DFT results

## ordered Ta0.5Nb1.5CoSi2 (Cm, #8)
r2SCAN+rVV10 results
N(E) within ~0.2 eV of EF: 0.588 states/eV per atom

## CdSn4Te5 (P-6m2, #187)
PET-MAD-S 1.6 (machine-learned potential) results
lowest zone-centre optic mode frequency (negative when imaginary): 14.54 cm^-1

## CuRuSrZn (R3m, #160)
DFT-r2SCAN results
bulk modulus B: 69 GPa

## TiCo7 (Fm-3m), -2.25% biaxial strain in the (001) plane, other dimensions held
DFT (LDA) results
total magnetic moment per atom: 0.71 Bohr magnetons per atom

## CSbV2 (P6_3/mmc, #194), under biaxial strain of +4.5% in the (0001) plane
DFT-HSE06 results
N(E) within ~0.2 eV of EF: 0.508 states/eV per atom
strain energy per atom: 52.17 meV/atom
average in-plane normal stress (+ tensile, − compressive): 13.03 GPa

## MoNi5Si6 (P4mm, #99)
PET-OMat-S (machine-learned potential) results
volume per atom: 12.1 Å3/atom

## Hf2Mn4Al3 (P-3m1), no spin
DFT-r2SCAN results
N(E) within ~0.4 eV of EF: 1.278 states/eV per atom
E − EFM (FM-initialized reference): 256.5 meV per Mn atom

## BiO6SbSr2 (R-3, #148), at 4 GPa
N12 results
hole eff. mass (directional harmonic avg.): 1.139 m_e